{"compound": "a free-standing (100) film of 6 cation layers cut from antipolar orthorhombic (Pbca) ZrO2", "system": "indexed on a 10.1 × 5.3 × 5.1 Å cell, at -1.5% biaxial strain, bare", "method": "one-shot HSE06 on r2SCAN+rVV10 orbitals and geometries", "remark": "this method missed its lab check; the k-mesh can miss a band edge", "depth of the bulk valence band maximum below the average of the two surface vacuum levels [eV]": 8.41}
{"compound": "SiO2(101) surface in the α-cristobalite phase with a silanol number of 4.9 OH/nm² (single silanols)", "system": "etch step (*O)TiF3 + HF(g) → *OH + TiF4(g) (HF breaking the last Ti-O back bond; once the site has reacted with 2 HF; Ti in place of the reacting Si atom; the site also has a dative bond to *OH), 1.63 nm² cell", "method": "RPBE//r2SCAN+rVV10", "remark": "r2SCAN+rVV10 missed its lab check on barriers; a better way to the gas may need less; a higher saddle may lie on the way", "overall activation energy (maximum energy rise from any state to any later state, desorption included) [eV]": 1.11}
{"compound": "a-Si3N4 with 4.3 NH2/nm² and 4.3 NH/nm²", "system": "reaction N-H* + HBpin → N-B(pin)* + H2 (HBpin = pinacolborane), 1.16 nm² cell", "method": "HSE06-D3(BJ)//r2SCAN+rVV10", "remark": "r2SCAN+rVV10 missed its lab check on barriers; its edge-sharing tetrahedra may be unusually reactive; one patch of a glass that a learned potential made; the slab has a lower form", "activation barrier from the adsorbed state [eV]": 1.04, "apparent barrier (transition state vs. separated reactants) [eV]": 0.02}
{"compound": "gas-phase reaction HfCl4 + Si(NH2)4 → Hf(NHSi(NH2)3)Cl3 + HCl", "system": "second reactant: a molecular model of an amino group; surface modeled: silicon nitride", "method": "transition-state theory with Eckart tunneling on r2SCAN-D4//ωB97X-D3(BJ)", "remark": "not checked against measurements; the pair has a much lower bound form, so the molecule may stay on the site instead; another of the model's groups binds in the highest saddle, which may lie too low; overstated, as the saddle lies below the reactants; the pair may be trapped as a complex", "base-10 logarithm of the limiting high-pressure rate constant k_∞ in cm³ molecule⁻¹ s⁻¹ at 100 °C": -13.2, "base-10 logarithm of the limiting high-pressure rate constant k_∞ in cm³ molecule⁻¹ s⁻¹ at 200 °C": -13.6, "base-10 logarithm of the limiting high-pressure rate constant k_∞ in cm³ molecule⁻¹ s⁻¹ at 300 °C": -13.9, "base-10 logarithm of the limiting high-pressure rate constant k_∞ in cm³ molecule⁻¹ s⁻¹ at 400 °C": -14.1}
{"compound": "nickel cluster (n = 2) on a monolayer MoS2 support", "system": "lowest heaped or upright form", "method": "r2SCAN+rVV10", "shortest Ni-Ni distance in the cluster [Å]": 2.19, "minimum distance to surface S atoms [Å]": 2.16, "net Bader charge of the cluster [e]": 0.33, "net Hirshfeld spin moment of the cluster [μ_B]": 2.1, "E_adh (vs. isolated cluster at its as-adsorbed geometry, positive if bound) [eV]": 2.85}
{"compound": "Si-substituted rutile TiO2 (1 Si_Ti per 8-f.u. cell)", "system": "(110) film clamped to the lattice of MoO2, space group Cm, the ideal rutile cell's axes a ≤ b", "method": "DFT (LDA)", "remark": "the same calculation in PBEsol on the r2SCAN+rVV10 structure missed its lab check; for one orientation of the dopants", "high-frequency dielectric constant along a": 6.06, "clamped-ion permittivity along the b axis": 6.06, "high-frequency relative permittivity parallel to the c axis": 7.70}
{"compound": "substitutional F on the S site of freestanding single-layer Janus WSSe (2H phase)", "method": "DFT-HSE06", "remark": "such sites, shapes and spins missed their lab check", "total spin moment, charge state -1 [μ_B]": 0.0, "F–W bond length to the nearest neighbor (q = -1) [Å]": 2.17, "Bader partial charge on the F atom, cell charge -1 [e]": -0.75}
{"compound": "an O vacancy in amorphous In-Ga-Zn oxide (In:Ga:Zn = 1:1:2)", "system": "mean over samples", "method": "HISS + transition-state theory with r2SCAN prefactors", "remark": "a learned potential made the glass; not checked against measurements", "log10 diffusion coefficient (cm²/s) of the defect with charge +2 at T = 100 °C": -20.5, "log10 diffusion coefficient (cm²/s) of the defect with charge +2 at T = 200 °C": -16.3, "log10 diffusion coefficient (cm²/s) of the defect with charge +2 at T = 300 °C": -13.6, "log10 diffusion coefficient (cm²/s) of the defect with charge +2 at T = 400 °C": -11.7}